{"formula": "amorphous SiO2 with 4.1 OH per nm²", "case": "etch step (*O)2SiF2 + H(g) → (*O)SiHF2 + *O• (H• breaking the Si-O back bond, from the Si side; once the site has reacted with 1 HF), at a site with one Si that starts bonded to F at 1.57, F at 1.58, O at 1.60 and O at 1.61 Å, whose 1.61 Å bond breaks, 1.45 nm² cell", "xc": "HSE06-D3(BJ)//r2SCAN+rVV10 with a CCSD(T) cluster correction", "remark": "not checked against measurements; one patch of a glass that a learned potential made; one site of one small amorphous model; the surface is metastable, as it has a lower form", "adsorption energy E_ads before reaction (negative = exothermic) [eV]": -0.02}